DFT results

Compound; Functional; Height of Ta above the clean surface's top atoms [Å]; Displacement of Ta from the lattice site [Å]; Distance from Ta to the nearest Cu [Å]; Bader charge of Ta [e]; Largest displacement of a host atom [Å]
Ta-substituted Cu(100) (one host atom replaced in the top layer); rev-vdW-DF2; 0.13; 0.13; 2.59; 0.87; 0.07